- BuPO3H2 adsorbed on amorphous SiO2 with 4.1 Si-CH3 per nm², coverage 0.69 per nm², intact: HSE06-D3//r²SCAN+rVV10 (remark: not checked against measurements; one small patch, and a learned potential made the glass) adsorption energy (negative if bound) -1.06 eV
- CO adsorbed on Si(100)-(2×1), with one OH and one H on each dimer, and every OH on the same side of the row, coverage 0.85 per nm², intact: RPA+rSE@PBEsol//r²SCAN+rVV10 (remark: not checked against measurements; at best metastable, as a reacted form is lower in r2SCAN+rVV10) adsorption energy (negative if bound) -0.21 eV